r²SCAN gives Mo2Co3Ga (No. 194) a per-atom electron population of the occupied Mo(4d) states of 5.3, a molybdenum 4d band centre (filled states only, Fermi level at zero) of -2.50 eV, a per-atom electron population of the occupied Co(3d) states of 7.7, a cobalt 3d band centre (filled states only, Fermi level at zero) of -3.08 eV, a per-atom electron population of the occupied Ga(4s) states of 1.2 and a gallium 4s band centre (filled states only, Fermi level at zero) of -8.01 eV.
r²SCAN gives SrLa3 (P4/mmm) a ρλ product along the least favorable axis of 44.9 ×10⁻¹⁶ Ω m².